We ran LDA on SnBrI [Pnma] (+0.5% biaxial strain in the (001) plane) and found that its hole mass (harmonic mean over directions) is 0.563 m_e.
When ordered Hf<sub>0.8</sub>Zr<sub>0.2</sub>S<sub>1.2</sub>Se<sub>0.8</sub> [P3m1] (P = 2 GPa) is calculated with r2SCAN+D3(BJ), the hole mass (harmonic mean over directions) is 0.405 m_e.
We ran MS-B86bl on ordered GaI<sub>0.5</sub>Br<sub>0.5</sub> [C2/m] and found that its hole mass (harmonic mean over directions) is 0.173 m_e.
When PbMn2Cl6 [P-31m] (+2% uniaxial strain along [0001]) is calculated with PBEsol (remark: doubtful), the hole mass (harmonic mean over directions) is 1.237 m_e.